At the r2SCAN+rVV10 level, Y-substituted polar orthorhombic Hf<sub>0.5</sub>Zr<sub>0.5</sub>O<sub>2</sub> with Y on 6.25% of cation sites and 1.56% of the O sites vacant to compensate it ((001) layer biaxially strained by +3%, one Hf<sub>15</sub>Zr<sub>15</sub>Y<sub>2</sub>O<sub>63</sub> quasirandom cell, no configurational averaging) shows an Y effective coordination number of 6.3, a mean bond distance of Y to its bonded neighbours of 2.284 Å, a Hf effective coordination number of 6.4, a mean bond distance of Hf to its bonded neighbours of 2.143 Å, a Zr effective coordination number of 6.3 and a mean bond distance of Zr to its bonded neighbours of 2.151 Å. According to r2SCAN+rVV10, Y-substituted polar orthorhombic ZrO<sub>2</sub> with Y on 6.25% of cation sites and 1.56% of the O sites vacant to compensate it ((001) layer biaxially strained by -2%, one Zr<sub>30</sub>Y<sub>2</sub>O<sub>63</sub> quasirandom cell, no configurational averaging) has an Y effective coordination number of 6.4, a mean bond distance of Y to its bonded neighbours of 2.244 Å, a Zr effective coordination number of 6.7, a mean bond distance of Zr to its bonded neighbours of 2.129 Å, an O effective coordination number of 3.4 and a mean bond distance of O to its bonded neighbours of 2.132 Å. According to r2SCAN+rVV10, Y-substituted polar orthorhombic HfO<sub>2</sub> with Y on 6.25% of cation sites and 1.56% of the O sites vacant to compensate it ((111) layer biaxially strained by -3%, one Hf<sub>30</sub>Y<sub>2</sub>O<sub>63</sub> quasirandom cell, no configurational averaging) has an Y effective coordination number of 6.4, a mean bond distance of Y to its bonded neighbours of 2.231 Å, a Hf effective coordination number of 6.7, a mean bond distance of Hf to its bonded neighbours of 2.107 Å, an O effective coordination number of 3.4 and a mean bond distance of O to its bonded neighbours of 2.111 Å. At the r2SCAN+rVV10 level, t-phase Hf<sub>0.5</sub>Zr<sub>0.5</sub>O<sub>2</sub> (P42/nmc) with 12.5% Y (cation-site basis) and 3.12% compensating O vacancies (O-site basis) (epitaxially strained to the (001) plane of the polar phase at 0% biaxial strain, in its own lowest-energy orientation, single Hf<sub>14</sub>Zr<sub>14</sub>Y<sub>4</sub>O<sub>62</sub> SQS) (remark: the tetragonal cell is distorted, and is tetragonal only on average) shows an Y effective coordination number of 7.7, a mean bond distance of Y to its bonded neighbours of 2.331 Å, a Hf effective coordination number of 6.5, a mean bond distance of Hf to its bonded neighbours of 2.134 Å, a Zr effective coordination number of 6.5 and a mean bond distance of Zr to its bonded neighbours of 2.144 Å. According to r2SCAN+rVV10, Y-substituted polar orthorhombic ZrO<sub>2</sub> with Y on 12.5% of cation sites and 3.12% of the O sites vacant to compensate it ((111) layer biaxially strained by +2%, one Zr<sub>28</sub>Y<sub>4</sub>O<sub>62</sub> quasirandom cell, no configurational averaging) (remark: the polar phase is strongly distorted; a more distorted form of the stress-free polar phase is lower) has an Y effective coordination number of 6.8, a mean bond distance of Y to its bonded neighbours of 2.313 Å, a Zr effective coordination number of 6.3, a mean bond distance of Zr to its bonded neighbours of 2.142 Å, an O effective coordination number of 3.3 and a mean bond distance of O to its bonded neighbours of 2.157 Å.